{"formula": "Bi2(SeO3)3", "sg": "P21/c", "case": "(10-1) surface, ending in O over O and 2 Se, from the bulk band edges", "xc": "HSE06 hybrid DFT", "conduction band minimum below the vacuum level [eV]": 2.49}